Calculated properties

According to r²SCAN, Y2In3Sn3 (space group No. 47) has a states at the Fermi level per eV per atom of its element (Y 4d) of 0.47, a states at the Fermi level per eV per atom of its element (In 5s) of 0.12, a states at the Fermi level per eV per atom of its element (In 5p) of 0.29, a states at the Fermi level per eV per atom of its element (Sn 5s) of 0.078 and a states at the Fermi level per eV per atom of its element (Sn 5p) of 0.30.

At the r²SCAN level, CsS2O4 (space group P21/c) shows a gap slope with pressure of 54.9 meV/GPa, a calculated gap slope with log volume of -0.72 eV, a calculated least direct gap slope with log volume of -0.71 eV and a hydrostatic bulk modulus of 13.2 GPa.

At the r²SCAN level, K3PmDy2O6 (space group C2/m) (remark: 4f levels left out) shows a calculated least direct gap of 4.45 eV.

According to r²SCAN, CuAuAl (space group I4mm) has a quadrupole coupling size (Al) of 2.68 MHz and a highest NQR line (Al) of 0.805 MHz.

At the r²SCAN level, Sr3Ga2Al (space group No. 14) shows a nearest neighbours (Ga–Al) of 2.56 Å, a nearest neighbours (Ga–Ga) of 2.64 Å and a nearest neighbours (Sr–Ga) of 3.18 Å.

At the r2SCAN+rVV10 level, Cs2RbAs2Cl9 (space group No. 164) shows a volume of 28.9 Å³/atom.

At the r2SCAN+rVV10 level, C7H3Cl2NO4 (space group No. 2) shows an elastic constant (C45) of -5.8 GPa, an elastic constant (C46) of -2.3 GPa and an elastic constant (C56) of 2.1 GPa.

According to r²SCAN, Y4Zn3Al (space group Pmmm) has an elastic constant (C11) of 100 GPa, an elastic constant (C12) of 47.0 GPa, an elastic constant (C13) of 48.9 GPa, an elastic constant (C22) of 132 GPa, an elastic constant (C23) of 16.2 GPa and an elastic constant (C33) of 134 GPa.

According to r²SCAN, Mg2Rh2Ga (space group P4/mbm) has a volume of 16.4 Å³/atom.

At the r²SCAN level, LaPd4Ga2Al (space group R-3m) shows an elastic constant (C11) of 188 GPa, an elastic constant (C12) of 105 GPa, an elastic constant (C13) of 77.4 GPa, an elastic constant (C33) of 145 GPa, an elastic constant (C44) of 33.9 GPa and an elastic constant (C14) of -3.5 GPa.

At the r²SCAN level, Cd2Ru(CN)6 (space group No. 162) shows a mean Bader basin volume (Cd) of 15.2 Å³, a mean Bader basin volume (Ru) of 12.8 Å³, a mean Bader basin volume (C) of 11.2 Å³ and a mean Bader basin volume (N) of 19.0 Å³.

At the r²SCAN level, Co2Si3 (space group No. 164) shows a unscreened plasma energy of free electrons of 3.24 eV, a least unscreened plasma energy over polarisations of 3.10 eV, a lowest plasmon of 22.04 eV, a sunlight absorbed by an opaque piece of 54 %, a daylight through a 10 nm film of 27 % and a width of hyperbolic range of 0.00 eV.

At the r²SCAN level, SrCO3 (space group P21/m) shows an elastic constant (C11) of 113 GPa, an elastic constant (C12) of 61.4 GPa, an elastic constant (C13) of 52.3 GPa, an elastic constant (C22) of 157 GPa, an elastic constant (C23) of 24.5 GPa and an elastic constant (C33) of 92.7 GPa.

At the r2SCAN+SOC level, InSb2S4F (space group C2/m) shows a valence spin splitting of 0.00 meV, a valence spin splitting coefficient α of 0.00 eV Å, a conduction spin splitting of 0.00 meV and a conduction spin splitting coefficient α of 0.00 eV Å.

According to r²SCAN, Zn3(AsO4)2 (space group P21/c) has a distance to the next valence band of 0.16 eV.

At the r²SCAN level, DyCo3B2 (space group No. 191) (remark: metallic, and in good metals electrons carry most of the heat) shows a bulk over shear modulus of 1.50, a longitudinal sound speed of 6.52 km/s, a transverse sound speed of 3.88 km/s, a mean sound speed of 4.29 km/s, a Debye temperature of 580 K and a minimum lattice thermal conductivity of 1.6 W/(m K).